Computed values

amorphous In-Ga-Zn oxide (In:Ga:Zn = 1:2:1), Zn atom (bonded to 5 O; 3.54 Å from the defect) at an O vacancy holding one H (charge +1; as H on metal; the missing O was bonded to 1 In and 2 Ga; nearest metals Ga at 1.7 Å, In at 2.7 Å, Ga at 2.9 Å, Ga at 3.0 Å and Zn at 3.1 Å)
functional: LAK on r2SCAN geometries
remark: such values missed their lab check; a learned potential made the glass
C_Q (e²qQ/h) of ⁶⁷Zn: 16.0 MHz

gallium zinc oxide (amorphous, 2 Ga per 1 Zn), Zn atom (bonded to 4 O; 2.81 Å from the defect) at an O vacancy holding two H (charge +2; as one H on metal and a hydroxyl; the missing O was bonded to 2 Ga and 2 Zn; nearest metals Ga at 1.7 Å, Ga at 2.3 Å, Zn at 2.4 Å, Zn at 2.5 Å and Ga at 3.5 Å)
functional: HSE06 on r2SCAN geometries
remark: such values missed their lab check; a learned potential made the glass
C_Q (e²qQ/h) of ⁶⁷Zn: -22.9 MHz

gallium zinc oxide (amorphous, 1 Ga per 1 Zn), Zn atom (neighbours O at 1.91, 1.94, 1.98 and 2.14 Å; nearest metal Ga at 2.76 Å; 2.2 Å from the defect) at interstitial H (charge +1; as a hydroxyl; nearest metals Zn at 2.2 Å, Zn at 2.5 Å, Ga at 2.7 Å, Zn at 2.7 Å and Ga at 2.8 Å)
functional: LAK on r2SCAN geometries
remark: such values missed their lab check; a learned potential made the glass; includes a lasting rearrangement of the glass
C_Q (e²qQ/h) of ⁶⁷Zn: 27.1 MHz
asymmetry η$_{Q}$ of the quadrupole coupling tensor: 0.81

indium zinc oxide (amorphous, 1 In per 1 Zn), Zn atom (bonded to 4 O at 1.84 to 2.06 Å), melt-quench model no. 5, without defects
functional: LAK on r2SCAN geometries
remark: such values missed their lab check; a learned potential made the glass
C_Q (e²qQ/h) of ⁶⁷Zn: -27.7 MHz